Calculated properties

DFT (PBEsol) gives Zr3Ta5N6 (C2/m, no. 12) a ΔE_f of -1.2 eV atom⁻¹.
r²SCAN+SOC predicts that Pt4Mg3Al (I4/mmm, no. 139) has a ΔE_f of -0.9 eV atom⁻¹.